First-principles data

1. a-InGaO (In:Ga = 1:5), O atom (bonded to 3 Ga; 3.00 Å from the defect) at an O vacancy holding two H (charge +2; as one H on metal and a hydroxyl; the missing O was bonded to 3 Ga; nearest metals Ga at 1.9 Å, Ga at 2.2 Å, Ga at 2.3 Å, In at 3.5 Å and Ga at 3.7 Å): HSE06 on r2SCAN geometries (remark: such values missed their lab check; a learned potential made the glass) quadrupole coupling C_Q of ¹⁷O 6.50 MHz
2. amorphous indium gallium zinc oxide with an atomic ratio of In:Ga:Zn = 3:2:1, O atom (bonded to 2 Ga and 1 Zn; 2.72 Å from the defect) at an O vacancy (charge 0; the missing O was bonded to 1 Ga and 3 Zn; nearest metals Zn at 1.6 Å, Ga at 1.7 Å, Zn at 2.3 Å, Zn at 2.5 Å and In at 3.2 Å): r²SCAN (remark: such values missed their lab check; a learned potential made the glass) quadrupole coupling C_Q of ¹⁷O 5.07 MHz, field-gradient asymmetry η 0.80